Calculations on HfNbO4 (No. 115) (at 5 GPa) with revPBE yield an electronic DOS in a window of about ±0.2 eV centered on the Fermi energy of 0.649 states/eV per atom. Calculations on Pt3Se10Ti2 (No. 164) (-1% biaxial strain in the (11-20) plane) with PBE+D3(BJ) yield a cell volume per atom of 20.3 Å^3/atom. With DFT (PBE), we obtain for spherocobaltite (cobaltous carbonate) (+3% uniaxial strain along [0001]) a maximum site-projected spin moment of 2.494 μB, a total energy per atom referenced to zero strain of 2.918 meV/atom and an applied uniaxial stress (σ > 0 for tension) of 3.294 GPa. Calculations on B2InP3 (No. 44) with DFT (PBEsol) yield a density of 4.202 g/cc, an average distance from each atom to its closest neighbor of 2.066 Å, a unit-cell parameter a of 3.409 Å, a unit cell dimension b of 10.45 Å, a lattice parameter c of 5.086 Å and an average nearest-neighbor distance at the 4-coordinate B site of 2.012 Å. Calculations on CuAu-ordered Ga2SbAs (P-4m2) (+0.8% biaxial strain in the (110) plane) with DFT (PBE) yield a unit-cell parameter a of 4.241 Å, a lattice parameter c of 6.039 Å, a density of 5.139 g/cc, an average distance from each atom to its closest neighbor of 2.576 Å, a min. Sb–1NN distance of 2.660 Å and a longest center-to-vertex distance in the Sb coordination polyhedron of 2.660 Å. Calculations on MoNi2 (No. 194) with EAM (force field) yield a VRH shear modulus G of 59.87 GPa, a VRH Young's modulus of 159.3 GPa, an elastic stiffness coefficient c11 of 251.4 GPa, an elastic stiffness coefficient c12 of 113.7 GPa, an elastic stiffness coefficient c13 of 106.6 GPa and an elastic stiffness coefficient c33 of 252.3 GPa. Calculations on ordered Mg0.5Zn0.5O (No. 166) with PBE+U+D3(BJ)-ATM yield a static dielectric constant ε_0 of 16.5. With DFT (PBE), we obtain for heazlewoodite (nickel subsulphide) an electronic DOS in a window of about ±0.2 eV centered on the Fermi energy of 0.424 states/eV per atom, an intraband plasma frequency ω_p (isotropic average) of 3.005 eV, an in-plane Drude plasma frequency of 2.960 eV, a c-axis Drude plasma frequency of 3.094 eV, a mean ρ_0 × λ over crystal directions of 19.26 10⁻¹⁶ Ω m² and an in-plane ρλ product of 19.66 10⁻¹⁶ Ω m². With WC, we obtain for Bi2LaO6Ru (No. 146) an electronic DOS in a window of about ±0.2 eV centered on the Fermi energy of 0.469 states/eV per atom, a spin polarization P close to the Fermi level of -93.82 % and a maximum site-projected spin moment of 0.731 μB. With hybrid DFT (HSE06), we obtain for In4PAs3 (R3m) a computed E_g (direct) of 0.576 eV. Calculations on AlC2GaHf4 (No. 187) with DFT (PBEsol) yield a cell volume per atom of 16.1 Å^3/atom. With DFT (PBEsol), we obtain for Cd3MgS4 (Cmmm) a density of 5.282 g/cc, an average distance from each atom to its closest neighbor of 2.661 Å, a unit-cell parameter a of 7.578 Å, a unit cell dimension b of 10.72 Å, a lattice parameter c of 3.791 Å and an average nearest-neighbor distance at the 6-coordinate S site of 2.680 Å.